{"compound": "Nb₂O₅ (diniobium pentoxide)", "space_group": "No. 65", "system": "uniaxial ε_[100] = +2.4%, ε_⊥ = 0", "method": "DFT (PBE)", "E_strain [meV per atom]": 7.922, "applied uniaxial stress (σ > 0 for tension) [GPa]": 7.335}
{"compound": "AlGaIn₂O₆", "space_group": "No. 146", "system": "ε_biax = +4.5% in the (10-10) plane, all other strains zero", "method": "SevenNet-0+D3(BJ) (machine-learned potential)", "E_strain [meV per atom]": 49.29, "mean in-plane stress (negative in compression) [GPa]": 14.14}